DFT results

crystal	space group	measured	theory	result
Bi$_5$Ga$_2$Sr$_4$	No. 10	-	r2SCAN+rVV10	D(E$_F$) with spin-orbit interaction 0.37 per eV per atom
TmAcNpO6	P-31c	-	DFT (r2SCAN)	average volume per atom 16 A^3/atom
SrTeS3	P212121	-	r2SCAN+rVV10	density-of-states mass of conduction electrons 2.1 m_e; effective density of states at the conduction band edge at 300 K 7.8e+19 cm^-3; energy distance from the lowest conduction band to the next 0.00 eV; m$_h$* 0.91 m_e; m*$_{DOS}$,h 1.4 m_e; N$_v$ at 300 K 4.3e+19 cm^-3
C$_{14}$H$_8$N$_2$O$_4$	No. 7	-	r2SCAN+rVV10	G 4.1 GPa; modulus of elasticity 11.1 GPa; Poisson's ratio ν 0.36; density 1.61 g/cm^3; incompressibility K 12.7 GPa; universal elastic anisotropy index 2.7
GeLa$_3$Zn$_3$	No. 44	-	DFT (r2SCAN)	electronic density of states at the Fermi level N(E$_F$) 0.78 per eV per atom
NpO$_6$RhY	No. 163	-	r2SCAN+U	Np 5f electron count per atom (filled states) 3.6; VBM-referenced center of mass of the occupied Np 5f partial DOS -2.15 eV; O 2p electron count per atom (filled states) 4.7; VBM-referenced center of mass of the occupied O 2p partial DOS -3.42 eV
In$_2$Si$_4$Sr$_3$	No. 12	-	DFT (r2SCAN)	main component V$_{zz}$ of the EFG tensor at In 10.4 ×10²¹ V/m²; EFG asymmetry (In) 0.68; size of the In NMR quadrupolar coupling C$_Q$ 195 MHz; position of the highest-frequency peak in the indium NQR spectrum 31.2 MHz
Si$_6$Ti$_2$W	No. 21	-	DFT (r2SCAN)	interband contribution to ε$_2$ at 0.5 eV 41; interband contribution to ε$_2$ at 0.75 eV 26; interband contribution to ε$_2$ at 1 eV 21; interband contribution to ε$_2$ at 1.25 eV 18; interband contribution to ε$_2$ at 1.5 eV 17; interband contribution to ε$_2$ at 2 eV 14
Co$_2$F$_9$FrRa$_2$	No. 160	-	hybrid DFT (HSE06)	theoretical E$_g$^dir 5.21 eV; theoretical fundamental gap including spin–orbit effects 5.15 eV
C$_5$H$_{10}$N$_2$O$_8$Zn	No. 2	-	r2SCAN + SOC	hole-band spin splitting 0.00 meV; α (VB spin splitting) 0.00 eV Å; conduction band spin-splitting energy 0.00 meV; spin-splitting coefficient α for conduction electrons 0.00 eV Å
GeHfSe$_3$	No. 62	-	r2SCAN+rVV10	average QTAIM atomic volume of Hf 13.0 Å3; average QTAIM atomic volume of Ge 23.0 Å3; average QTAIM atomic volume of Se 31.3 Å3
CTc$_2$	No. 194	-	DFT (r2SCAN)	PDOS(E$_F$) of technetium 4d orbitals per eV per atom of Tc 0.43; PDOS(E$_F$) of carbon 2p orbitals per eV per atom of C 0.096
O$_9$RhSr$_3$Ti$_2$	No. 123	-	DFT (r2SCAN)	PDOS(E$_F$) of strontium 4d orbitals per eV per atom of Sr 0.019; PDOS(E$_F$) of rhodium 4d orbitals per eV per atom of Rh 1.10; PDOS(E$_F$) of titanium 3d orbitals per eV per atom of Ti 0.003; PDOS(E$_F$) of oxygen 2p orbitals per eV per atom of O 0.092
F$_8$Rb$_2$W	No. 44	-	DFT (r2SCAN)	cohesive energy including spin-orbit coupling 4.48 eV atom⁻¹
CuScSe$_3$Sr	No. 62	-	DFT (r2SCAN)	average QTAIM atomic volume of Sr 19.2 Å3; average QTAIM atomic volume of Cu 13.6 Å3; average QTAIM atomic volume of Sc 10.8 Å3; average QTAIM atomic volume of Se 32.1 Å3
Ca6N3IBr2	P-3m1	-	DFT (r2SCAN)	NN Ca–N separation 2.47 Å; NN Ca–Br separation 3.09 Å; NN Ca–I separation 3.27 Å
AgBiBr$_6$Na$_2$	No. 146	-	r2SCAN+rVV10	electron effective mass m* 0.84 m_e
AlAu$_3$Cu$_4$	No. 123	-	DFT (r2SCAN)	D(E$_F$) with spin-orbit interaction 0.28 per eV per atom
FeO$_6$PbPu	No. 163	-	r2SCAN+U	main component V$_{zz}$ of the EFG tensor at Pb -8.47 ×10²¹ V/m²; EFG asymmetry (Pb) 0.04; main component V$_{zz}$ of the EFG tensor at Fe 1.66 ×10²¹ V/m²; EFG asymmetry (Fe) 0.08; main component V$_{zz}$ of the EFG tensor at O -4.67 ×10²¹ V/m²; EFG asymmetry (O) 0.79
NaClO3	P213	refractive index = 1.5151 (G0_3, at 589 nm), electronic permittivity = 2.26 (square of refractive index, labelled sodium D line)	r2SCAN shifted to the HSE06 gap	long-wavelength index of refraction 1.60; high-frequency dielectric constant 2.58; optical constant n at 589 nm 1.62; Abbe number 55; absorption threshold for vertical transitions at α = 1 μm⁻¹ 7.52 eV; theoretical E$_{onset}$ − E$_g$ 0.00 eV
CuMoO$_6$Te	No. 113	-	r2SCAN+rVV10 shifted to the HSE06 gap	refractive index for 589 nm light polarised normal to the c axis 2.45; n (E ∥ c, λ = 589 nm) 2.12
Mo$_3$VW	No. 63	-	DFT (r2SCAN)	formation energy from the elements -0.1 eV atom⁻¹
BaF$_8$FeSn$_2$	No. 2	-	r2SCAN+U	VB1–VB2 splitting in the spin channel of the VBM 0.73 eV; splitting between the highest spin-up and highest spin-down valence states 0.61 eV
K2NiAs2	Cmcm	-	r2SCAN+rVV10	11 component of the elastic stiffness tensor in Voigt notation 46.3 GPa; 12 component of the elastic stiffness tensor in Voigt notation 16.4 GPa; 13 component of the elastic stiffness tensor in Voigt notation 10.0 GPa; 22 component of the elastic stiffness tensor in Voigt notation 34.4 GPa; 23 component of the elastic stiffness tensor in Voigt notation 26.7 GPa; 33 component of the elastic stiffness tensor in Voigt notation 57.3 GPa